According to r²SCAN ΔSCF on r²SCAN+rVV10 geometries, a C atom (in a molecule with no bond to the surface; bonded to H, N and 2 C; one of 2 alike) of intact adsorbed SiH3(NiPr2) on α-cristobalite SiO2(101) slab with single (Q3) silanols at a coverage of 4.9 nm⁻² (coverage 0.61 per nm²) (remark: not checked against measurements) has a core-level C 1s binding-energy shift (relative to C bonded to H, N and 2 C in gaseous SiH3(NiPr2)) of 0.04 eV, an initial-state part of the C 1s shift (relative to C bonded to H, N and 2 C in gaseous SiH3(NiPr2)) of 0.69 eV and a final-state (screening) part of the C 1s shift (relative to C bonded to H, N and 2 C in gaseous SiH3(NiPr2)) of -0.65 eV.